Calculated properties

Within PBE, TiNbO4 (space group No. 166) (in the unit cell of HfNbO4) is found to have an average nearest-neighbour interatomic distance of 2.162 Å and a mean distance d_avg of the 8 nearest atoms from the Ti site of 2.206 Å.
TiTa2W2Cr (space group No. 12) ([100] axis strained by +3.6%, remaining dimensions unchanged) was studied in PBEsol, where its average nearest-neighbour interatomic distance equals 2.720 Å, its shortest Ti–X distance (X in the first shell) equals 2.562 Å and its maximum first-shell Ti–neighbour separation r_max equals 2.612 Å.